First-principles data

- reaction Rh(C2H4)2(acac)* → Rh(C2H4)(acac)* + C2H4* on Rh(111) precovered with 11.4 Al per nm², 1.57 nm² cell, acac: acetylacetonate: rev-vdW-DF2 (remark: this method missed its lab check on clean surfaces' barriers; the layer has a lower arrangement that the search missed; the barrier may be far too high, as the path may not begin at the reactant's lowest pose; the surface itself rearranges; the search may have missed a lower arrangement of the layer; the clean surface's value is doubtful; it binds differently on the clean surface) transition-state destabilisation relative to the clean surface, both energies referenced to the gas (positive = less stable) -1.39 eV
- NiCl2 (10-14) with one NiCl2 unit added, reaction Ni* + 2 Cl* + 2 CH3OH(g) → Ni(OCH3)2(g) + 2 HCl(g) at the added Ni atom (originally bonded to 4 Cl), periodic surface cell, 1.44 nm² in area: HSE06-D3(BJ)//r2SCAN+rVV10 (remark: r2SCAN+rVV10 missed its lab check on which materials etch) net reaction energy per atom removed 3.04 eV